Simulation summary

| formula | space group | theory | result |
|---|---|---|---|
| magnesium hafnate | R3c | Boltzmann equation in r2SCAN | off-diagonal share of the lattice thermal conductivity at 300 K from r2SCAN Boltzmann transport 2.00 %; κL anisotropy (max/min) at 300 K from the r²SCAN phonon BTE 1.20; lowest directional κL at 300 K (r2SCAN) 11.3 W/m-K; average relative linewidth ⟨Γ/ω⟩ at 300 K from the r2SCAN phonon Boltzmann equation 1.30 %; r2SCAN BTE lattice thermal conductivity at 300 K, averaged over x, y and z 12.07 W/m-K |
| MgSn₂O₅ | Cmcm | Boltzmann equation in r2SCAN | off-diagonal share of the lattice thermal conductivity at 300 K from r2SCAN Boltzmann transport 3.13 %; κL anisotropy (max/min) at 300 K from the r²SCAN phonon BTE 1.19; lattice thermal conductivity along the least conductive direction at 300 K (BTE, r2SCAN) 10.00 W/m-K; average relative linewidth ⟨Γ/ω⟩ at 300 K from the r2SCAN phonon Boltzmann equation 2.24 %; r2SCAN BTE lattice thermal conductivity at 300 K, averaged over x, y and z 11.15 W/m-K; mean phonon thermal conductivity κph at 300 K and 20 nm grain size calculated with the r2SCAN functional 3.38 W/m-K |
| Ga2AlSb3 | I-4m2 | Boltzmann equation in r2SCAN+rVV10 | off-diagonal share of the lattice thermal conductivity at 300 K from r2SCAN Boltzmann transport 0.19 %; κL anisotropy (max/min) at 300 K from the r²SCAN phonon BTE 1.39; lattice thermal conductivity along the least conductive direction at 300 K (BTE, r2SCAN) 28.78 W/m-K; mean relative phonon linewidth at 300 K (dispersion-corrected r2SCAN) 0.5 %; r2SCAN BTE lattice thermal conductivity at 300 K, averaged over x, y and z 36.24 W/m-K |
| LuCuS₂ | P3m1 | Boltzmann equation in r2SCAN | off-diagonal share of the lattice thermal conductivity at 300 K from r2SCAN Boltzmann transport 2.00 %; κL anisotropy (max/min) at 300 K from the r²SCAN phonon BTE 1.35; lattice thermal conductivity along the least conductive direction at 300 K (BTE, r2SCAN) 4.44 W/m-K; average relative linewidth ⟨Γ/ω⟩ at 300 K from the r2SCAN phonon Boltzmann equation 3.10 %; r²SCAN-calculated mean κph at 300 K 5.48 W/m-K |
| CuPS | Pnma | Boltzmann equation in r2SCAN+rVV10 | off-diagonal share of the lattice thermal conductivity at 300 K from r2SCAN Boltzmann transport 1.00 %; average relative linewidth ⟨Γ/ω⟩ at 300 K from the r2SCAN phonon Boltzmann equation 1.70 % |
| stannite Cu₂ZnSiTe₄ | I4̄2m | Boltzmann equation in r2SCAN | off-diagonal share of the lattice thermal conductivity at 300 K from r2SCAN Boltzmann transport 1.00 %; κL anisotropy (max/min) at 300 K from the r²SCAN phonon BTE 1.26; lattice thermal conductivity along the least conductive direction at 300 K (BTE, r2SCAN) 7.30 W/m-K; average relative linewidth ⟨Γ/ω⟩ at 300 K from the r2SCAN phonon Boltzmann equation 1.00 %; r²SCAN-calculated mean κph at 300 K 8.6 W/m-K |
| scandium carbodiimide | R3̄c | Boltzmann equation in r2SCAN | off-diagonal share of the lattice thermal conductivity at 300 K from r2SCAN Boltzmann transport 10.51 %; κL anisotropy (max/min) at 300 K from the r²SCAN phonon BTE 1.45; lattice thermal conductivity along the least conductive direction at 300 K (BTE, r2SCAN) 3.96 W/m-K; average relative linewidth ⟨Γ/ω⟩ at 300 K from the r2SCAN phonon Boltzmann equation 2.13 %; r²SCAN-calculated mean κph at 300 K 4.56 W/m-K |
| Zn₃TeS₂ | Cc | Boltzmann equation in r2SCAN | off-diagonal share of the lattice thermal conductivity at 300 K from r2SCAN Boltzmann transport 1.07 %; κL anisotropy (max/min) at 300 K from the r²SCAN phonon BTE 1.18; lattice thermal conductivity along the least conductive direction at 300 K (BTE, r2SCAN) 12.56 W/m-K; average relative linewidth ⟨Γ/ω⟩ at 300 K from the r2SCAN phonon Boltzmann equation 1.69 %; r²SCAN-calculated mean κph at 300 K 13.6 W/m-K |